[GGA-PBEsol] InBi [P4/nmm, tetragonal], substitutional ruthenium impurity at the indium site, 1 in 16: lattice parameter along the a axis = 4.973 Å, lattice constant c = 4.660 Å, average of the 12 shortest interatomic distances from the doping site = 3.392 Å, volumetric strain based on volume per atom = -1.624 %
[GGA-PBEsol] HfZrV4 [F-43m, cubic], substitutional niobium impurity at the hafnium site, 1 in 4: lattice parameter along the a axis = 7.216 Å, average of the 16 shortest interatomic distances from the doping site = 3.004 Å, volumetric strain based on volume per atom = -0.813 %
[r²SCAN] Ti6C2N [P4_2/mnm, tetragonal]: lattice parameter along the a axis = 4.986 Å, lattice constant c = 9.289 Å, mass per unit volume = 4.677 g/cm3, mean nearest-neighbor separation = 2.090 Å, minimum atomic pair distance r_min = 2.083 Å
[r²SCAN] Mg5Sc3 [Cmmm, orthorhombic], substitutional lutetium impurity at the scandium site (14-fold site), 1 in 12: lattice parameter along the a axis = 7.351 Å, b = 10.08 Å, lattice constant c = 5.006 Å, average of the 14 shortest interatomic distances from the doping site = 3.338 Å, volumetric strain based on volume per atom = 0.695 %
[r²SCAN] BaYAgS2Se [Cmcm, orthorhombic]: lattice parameter along the a axis = 4.155 Å, b = 14.00 Å, lattice constant c = 10.62 Å
[GGA-PBEsol] Ta2W3Mo4 [P-3m1], V substituting for Mo (next to 1 Mo, 3 Ta and 4 W), 1 in 16: lattice parameter along the a axis = 4.460 Å, lattice constant c = 8.255 Å, average of the 8 shortest interatomic distances from the doping site = 2.720 Å, volumetric strain based on volume per atom = -0.367 %
[r²SCAN] WPt6In [P4/mmm, tetragonal]: lattice parameter along the a axis = 3.965 Å, lattice constant c = 8.019 Å
[r²SCAN] CoNb3S6 [P6322], Sn substituting for Co, 1 in 4: lattice parameter along the a axis = 5.777 Å, lattice constant c = 12.37 Å, average of the 6 shortest interatomic distances from the doping site = 2.833 Å, volumetric strain based on volume per atom = 6.664 %